| Crystal | Symmetry | System | Functional | Remark | Result |
|---|---|---|---|---|---|
| first transition state in the aqueous oxidation of the Si-Si bond of Si(SiH3)(CH3)(OH)-SiH3 (a cluster model of silicon with carbon) by peracetic acid | - | 3 further explicit waters, etchant at 1 mol/L, multistep oxidation; at this point: Si-O forms | B3LYP-D4/C-PCM | - | Si–Si distance to the leaving group 2.401 Å; imaginary frequency magnitude 84 cm-1; d(Si–O) of the forming bond 2.167 Å; angle of the bond being formed to the leaving-group bond 164 ° |
| a-In–Ga–Zn–O with cation ratio In:Ga:Zn = 4:1:1 | - | H atom (neighbours Zn at 1.77 Å (which has 4 O), In at 1.81 Å (5 O); nearest O at 2.45 and 2.52 Å) at interstitial H (charge -1; as H on metal; nearest metals Zn at 1.8 Å, In at 1.8 Å, In at 2.8 Å, Ga at 2.9 Å and In at 3.0 Å) | r2SCAN | such values missed their lab check, which had only other elements; a learned potential made the glass; usually not the lowest form at this charge | ²H quadrupole coupling constant C_Q 0.077 MHz; quadrupolar asymmetry 0.03 |
| aqueous-phase Ge–Si bond scission by HF₂⁻ in the Ge(OSiH₃)(SiH₃)₂-SiH₃ model cluster for SiGe under native oxide | - | 3 added explicit waters, c(etchant) = 1 mol/L, along the associative path | ωB97M-V/SMD//B3LYP-D4 | this method missed its lab check; ωB97M-V's barriers for Ge and SiGe are far above those from measured etch rates | free energy of activation ΔG_act (25 °C, max. rise from reactants or any prior minimum) 145.5 kJ mol⁻¹; log10 of the reaction rate per bond in 1/s from the Eyring equation at 25 °C with 1 M etchant -12.7; log10 k_Eyring (second order, per bond, k in L mol⁻¹ s⁻¹, dilute limit, 25 °C) -12.7 |
| N/Ti-terminated TiN(100) with adsorbed TiF₃ | - | - | rev-vdW-DF2 | - | change in zero-point energy upon adsorption 0.04 eV; net charge of the adsorbed species by Bader analysis -0.39 e; ΔΦ_ads at an area of 1.07 nm² per adsorbate 0.37 eV; maximum harmonic vibrational wavenumber of the adsorbate 565 cm-1 |
| gas-phase dissociative electron attachment e⁻ + MoCpCl → MoCl + Cp⁻ | - | - | r²SCAN-D4//ωB97X-D3(BJ) | not checked against measurements | 0 K thermochemical threshold energy 1.91 eV |
| 4H-SiC | P6₃mc, hexagonal | oxygen at an interstitial site, 4H polytype, charge +1, spin 1/2, about Cs symmetry, nucleus: C with 4 Si at 1.87 to 1.90 Å, 3.01 Å from the atom with the most spin, mean of 2 alike | DD-PBE0 on HSE06 geometries | - | ¹³C Fermi contact term a 15.6 MHz; ¹³C anisotropic hyperfine parameter b (A∥ = a + 2b) 2.81 MHz; N↑ − N↓ in the atom's Voronoi cell 0.024 electrons |
| gaseous IrH(PF3)3 | - | name: hydridotris(trifluorophosphine)iridium | binary-encounter-Bethe (BEB) theory on Hartree-Fock orbitals with an ωB97M-V threshold | not checked against measurements; Hartree-Fock's electronic state may differ from DFT's | total electron ionization cross section at 10 eV 0.152 Å²; total electron ionization cross section at 12 eV 0.550 Å²; total electron ionization cross section at 15 eV 1.79 Å²; total electron ionization cross section at 20 eV 4.03 Å²; total electron ionization cross section at 30 eV 9.89 Å²; total electron ionization cross section at 50 eV 16.5 Å² |
| reaction Rh(MeCp)(chd)* + O* → Rh(cyclo[C(CH2)CHCHCHCH])(chd)* + OH* on Rh(211) | - | chd: 1,3-cyclohexadiene | optB88-vdW//rev-vdW-DF2 | the same calculation in rev-vdW-DF2 missed its lab check | Ea relative to separately adsorbed reactants 1.00 eV |
| AlN | - | hydrogen at an interstitial site, charge +1, C3v symmetry, local vibrational mode: the only one, mainly a stretch of N-H | r2SCAN | - | mode frequency (harmonic) 3564 cm-1; harmonic LVM frequency ω after D-for-H substitution at the defect 2592 cm-1; mode wavenumber in the harmonic approximation (one N 1.01 Å from the defect's H labelled as ¹⁵N rather than ¹⁴N) 3558 cm-1 |
| HfO₂:Ba (Pca2₁, 3.12% cation-site substitution, 1.56% of O sites vacant for charge balance) | - | (111) film, +1% biaxial strain, Hf₃₁BaO₆₃ SQS cell, homogeneous polarization switching via Pbcm with O crossing the cation planes | HSE06 on r²SCAN+rVV10 geometries | - | calculated band gap Eg (at the transition state) 5.13 eV |
| alpha-quartz SiO₂ | P3₂21, trigonal | fluorine–fluorine complex (F_O–F_O), charge +1, spin 1/2, about C1 symmetry, nucleus: Si with 2 O at 1.58 Å and 2 F at 1.59 to 1.86 Å, 2.84 Å from the atom with the most spin | DD-PBE0 on HSE06 geometries | this charge is never the stable one | N↑ − N↓ in the atom's Voronoi cell 0.209 electrons |
| the reaction NH* → H* + N* on Si-terminated ZrSi2(021) (axes c < a < b) | - | - | rev-vdW-DF2 | not checked against measurements | ΔEr (each adsorbed species calculated separately) 0.07 eV |
| a free-standing (11-20) film of 8 cation layers cut from α (corundum, R-3c) Al2O3 | - | indexed on a 4.8 × 4.8 × 13.0 Å cell, bare | r²SCAN+rVV10 | not checked against measurements | mean cation–anion bond length in cation layer 1 (numbered from the surface, average of the two faces) 1.851 Å; mean cation–anion bond length in cation layer 2 (numbered from the surface, average of the two faces) 1.900 Å; mean cation–anion bond length in cation layer 3 (numbered from the surface, average of the two faces) 1.899 Å; mean cation–anion bond length in cation layer 4 (numbered from the surface, average of the two faces) 1.899 Å |
| reaction 2 NH* → NH2* + N* on Hf/N-terminated HfN(100) | - | - | optB88-vdW//rev-vdW-DF2 | not checked against measurements; the program warned about an electronic state | ΔEr (each adsorbed species calculated separately) 0.39 eV |
| NH₂/NH-terminated amorphous Si₃N₄ (4.3 NH₂/nm², 4.3 NH/nm²) | - | reaction [C4H8O]* + Ru(tmm)(CO)3 → [C4H8O]Ru(tmm)(CO)2* + CO (Ru(tmm)(CO)3 = tricarbonyl(trimethylenemethane)ruthenium) at a full inhibitor layer of butanal (bound by butanal → C4H8O*; 0.9 per nm²), supercell area of 1.16 nm² | r²SCAN+rVV10 | not checked against measurements; a spectator ligand has slipped on or left its metal; its edge-sharing tetrahedra may be unusually reactive; one patch of a glass that a learned potential made; the slab has a lower form | ΔE‡ relative to the separated reactants 2.26 eV; transition-state energy relative to the adsorbed state 3.02 eV; reaction energy from the separated reactants to the adsorbed products 2.08 eV; reaction energy from the separated reactants to the separated products 2.08 eV |
| hydrolytic Si–O bond scission by water alone in aqueous Si(OH)₃-OZr(OH)₃ (a molecular model of zirconium silicate) | - | +3 explicit H2O, pure H2O, associative | ωB97M-V/SMD//B3LYP-D4 | this method missed its lab check; the change with temperature is unreliable; the metal has fewer neighbors than in many solids, so may react far more easily than its film; the metal may hold too few waters; forms with a further bridge, which can be much lower, were left out | free energy of activation ΔG_act (80 °C, max. rise from reactants or any prior minimum) 79.8 kJ mol⁻¹; decadic logarithm of the Eyring–Polanyi rate per bond in s⁻¹ at 80 °C in neat water 1.1; free energy of activation ΔG_act (160 °C, max. rise from reactants or any prior minimum) 83.0 kJ mol⁻¹; decadic logarithm of the Eyring–Polanyi rate per bond in s⁻¹ at 160 °C in neat water 2.9 |
| amorphous HfO₂ film surface with an areal OH density of 6.7/nm² | - | reaction O-[C3H9Si]* + HfI4 → O-HfI3* + [C3H9Si]I at a full inhibitor layer of (dimethylamino)trimethylsilane (bound by SiMe3(NMe2) + H* → SiC3H9* + C2H7N; 2.5 per nm²), less one molecule per cell,, in-plane cell area 1.19 nm², pressure of the gas 10 Pa | transition-state theory on rev-vdW-DF2//r²SCAN+rVV10 | not checked against measurements; one patch of a glass that a learned potential made; with estimated vibrations | log10(r_net / s⁻¹) per site at 150 °C, competing reactions neglected -6.8; log10(r_net / s⁻¹) per site at 250 °C, competing reactions neglected -6.0; log10(r_net / s⁻¹) per site at 350 °C, competing reactions neglected -5.4 |
| cation-terminated In₀.₅Ga₀.₅As(001)/Al₂O₃ heterostructure | - | model's 5 O atoms bonded to two Al and one Ga in the amorphous Al2O3 in a stack | PBEsol on HSE06 geometries | atoms' shifts narrowly missed their lab check; one small model of the interface; the alloy is an ordered stand-in | mean initial-state O 1s BE shift vs. the mean line inside the a-Al₂O₃ 0.67 eV; lower end of the range of initial-state O 1s binding energy shifts from the average line inside the amorphous Al₂O₃ 0.39 eV; highest initial-state O 1s binding energy shift with respect to the average inside the a-Al₂O₃ 1.14 eV |
| polar orthorhombic (Pca21) Hf0.5Zr0.5O2 with Sc on 6.25% of the cation sites and compensating vacancies on 1.56% of the O sites | - | (111) film at 0% biaxial strain, one quasi-random Hf15Zr15Sc2O63 cell, uniform polarization reversal with the polar and spacer layers swapping roles | HSE06 on r²SCAN+rVV10 geometries | not checked against measurements | ferroelectric switching barrier 51.2 meV per formula unit |
| Al(N(CH₃)₂)(CH₃)₂* → Al(CH₃)₂* + N(CH₃)₂* on the Al-terminated γ-TiAl(110) surface | - | - | rev-vdW-DF2 | further bonds break past the saddle | Al-N separation at the saddle point for the dissociating bond 3.24 Å; absolute value of the transition-state imaginary frequency, frozen slab 87 cm-1; net adsorbate charge at the transition state from Bader analysis -1.38 e; ΔE_ZPE‡ for the forward reaction -0.06 eV |
| Ru | P6₃/mmc, hexagonal | [1-100] shear on (0001) at fixed hydrostatic p = 8 GPa, other σij relaxed, σ and ε taken with respect to the unsheared state at p | r2SCAN | - | shear-induced dilatation at 1.4% shear strain 0.0 %; shear-induced dilatation at 3.5% shear strain 0.1 %; shear-induced dilatation at 7% shear strain 0.3 %; shear-induced dilatation at 10.5% shear strain 0.6 %; shear-induced dilatation at 12.2% shear strain 0.8 %; shear-induced dilatation at 14% shear strain 1.0 % |
| Pb segregated at the Σ9 (221)[1-10] symmetric tilt grain boundary in fcc Cu | - | replacing Cu at the most open boundary site, coverage of one solute atom per 0.77 nm² | r2SCAN | this method missed its lab check | dopant or impurity segregation energy, bulk Cu substitutional site as zero (negative if trapped) -0.54 eV |
| near-interface N dangling bond back-bonded to two Si for Si₂N₂O on Si(001) | - | 0.4 Å deep in a-Si₂N₂O, measured from interface 1 | r2SCAN | one site in one model; shallow levels aren't counted; the defect moves or rebonds away from this site | equilibrium charge state at EF = E_VBM of Si 1 e; stable charge q with the Fermi energy at the bottom of the Si conduction band 0.00 e |
| gas-phase dissociative ionization e⁻ + InH2Ph → InH2 + Ph⁺ + 2 e⁻ | - | - | r²SCAN-D4//ωB97X-D3(BJ) | not checked against measurements | 0 K thermochemical threshold energy 11.13 eV |